Calculated properties

Rb$_2$NaAg$_2$O$_4$ in Cmcm | r²SCAN (remark: the crystal is unstable) | energy to give off O2: 0.55 eV per molecule
Ba$_3$HfRe$_2$O$_9$ in P4/mmm, species: O2 | r²SCAN | energy to give off O2: 5.47 eV per molecule | mass that the first step gives off as O2: 1.4 %
AgO in P4$_2$/mmc | r²SCAN | energy to give off O2: 0.34 eV per molecule | mass that the first step gives off as O2: 6.5 %
double perovskite Sr$_2$NdBiO$_6$ | r²SCAN | energy to give off O2: 2.51 eV per molecule | mass that the first step gives off as O2: 2.6 %
Cu2(PO4)Cl in P21/c | r²SCAN (remark: the crystal is unstable) | energy to give off O2: -1.50 eV per molecule
Cs$_2$LiMnO$_4$ in Cmc2$_1$ | r2SCAN+U | energy to give off O2: 4.13 eV per molecule | mass that the first step gives off as O2: 1.6 %
Ba$_2$RhNbO$_6$ in Fm$\bar{3}$m | r²SCAN | energy to give off O2: 4.20 eV per molecule | mass that the first step gives off as O2: 4.2 %
rhombohedral LaNiO$_3$, species: O2, start: crystal | r2SCAN+U | energy to give off O2: 1.99 eV per molecule | mass that the first step gives off as O2: 3.3 %
Cs$_3$CuRhO$_5$ in C2/m, species: O2 | r²SCAN | energy to give off O2: 2.43 eV per molecule | mass that the first step gives off as O2: 1.2 %
Rb5TlO4 in P21212 | r²SCAN (remark: the crystal is unstable) | energy to give off O2: 3.84 eV per molecule
NaBa$_2$IO$_6$ in Fm$\bar{3}$m | r²SCAN | energy to give off O2: 3.17 eV per molecule | mass that the first step gives off as O2: 12.3 %
hexagonal BaPtO3 in P63/mmc | vdW-DF3-opt2 (remark: the crystal is unstable) | energy to give off O2: 2.00 eV per molecule
Ra$_3$PbO$_5$ in P4/ncc | r²SCAN (remark: the crystal is unstable) | energy to give off O2: 2.68 eV per molecule
SrLaFe$_2$O$_6$ in R$\bar{3}$ | r2SCAN+U | energy to give off O2: 1.52 eV per molecule | mass that the first step gives off as O2: 1.8 %
LiNiO$_2$ in Pmmn | r2SCAN+U (remark: the crystal is unstable) | energy to give off O2: 2.01 eV per molecule
Cs$_3$MnO$_4$ in I$\bar{4}$2m | a search for the first decomposition (r2SCAN+U), in part estimated by learned potentials (remark: the crystal is unstable) | energy to give off O2: 4.64 eV per molecule